DFT results

Formula; Symmetry; Theory; Remark; Formation energy [eV per atom]; observed
Al5PAs3Sb; R3m; r²SCAN; -; -0.54; -
SnGeAs2Se2; Pnna; BEEF-vdW; -; -0.19; -
In2Ga3As3Sb2; R3m; PBEsol+D3(BJ); -; -0.09; -
MgCd2ZnS2O2; Pm; HSE; -; -1.29; -
CaLuSeS; R3m; r²SCAN; -; -2.16; -
Mg4Hg2Se4TeS; Cm; HSE; -; -1.00; -
CsTaOBr2Cl2; C2; r²SCAN; -; -2.02; -
CdO; P6_3/m; SCAN; doubtful: it includes the strain energy of another functional's geometry; -1.09; CdO (Fm-3m): formation enthalpy = -259 kJ/mol, or -1.342 eV/atom (298 K)
Ba3Pd3Zn3GaSi2; Cm; MACE-MPA-0 (machine-learned potential); -; -0.49; -
TaNbWRu3; Pm; GGA-PBEsol; -; -0.16; -
HfIrPdIn; F-43m; rMS-RPBEl; -; -0.68; -
MnInAl; P42/mmc; r²SCAN; "not the ground state; doubtful"; -0.02; -